Calculated properties

## BAs (F-43m), N on As's site at the B core of the 90° Shockley partial, Burgers vector 1/6⟨112⟩, line along ⟨110⟩, glide plane (111), core structure: glide set, with the double-period reconstruction, one defect per 13.5 Å of line
r2SCAN results
shortest interatomic distance to N at the core in charge state 0: 1.54 Å
Löwdin charge on N at the dislocation core in charge state 0: -0.41 e
core-centre distance of the minimum-energy site, charge 0: 2.6 Å
excess Voronoi volume of its most stable site in the clean dislocation core, for charge state 0: -1.4 %